## Sn$_{5}$Ti$_{3}$S$_{12}$ (Pm, No. 6)
r²SCAN+rVV10 results
E$_{f}$: -0.96 eV per atom

## AlAuCu (C2/m, No. 12)
r²SCAN results
E$_{f}$: -0.28 eV per atom

## Ra3SrBi2O9 (P-3m1)
r²SCAN results
E$_{f}$: -2.14 eV per atom

## Cu$_{7}$SrF$_{12}$ (Immm, No. 71)
r²SCAN+U results
E$_{f}$: -1.93 eV per atom